First-principles data

According to hybrid DFT (HSE06), orthorhombic BeMn2O4 [Pnma] has a formation enthalpy of -2.15 eV per atom.

According to DFT (r2SCAN), hexagonal Er5Ga3 [P6_3/mcm] has a formation enthalpy of -0.58 eV per atom.

According to DFT (r2SCAN), orthorhombic LuNiC2 [Amm2] has a formation enthalpy of -0.41 eV per atom.

According to rev-vdW-DF2, GaAsTe [Pmc21] has a formation enthalpy of -0.20 eV per atom.

At the DFT (PBE) level, AuCu3-type YIn3 [Pm-3m] shows a formation enthalpy of -0.43 eV per atom.

At the DFT (PBE) level, tetragonal Dy2PtAu3In2 [P-4m2] shows a formation enthalpy of -0.76 eV per atom.

According to DFT (r2SCAN), Ti3CdC2 MAX phase has a formation enthalpy of -0.78 eV per atom.

According to DFT (r2SCAN), trigonal Zr2CH [P3m1] has a formation enthalpy of -0.82 eV per atom.